Computed values

InSbF6 (space group C2/m) by HSE06 hybrid DFT => formation energy from the elements -2.47 eV atom⁻¹
KCaNb2O6 (space group Cmmm) by TPSS (remark: doubtful: it includes the strain energy of another functional's geometry) => formation energy from the elements -2.59 eV atom⁻¹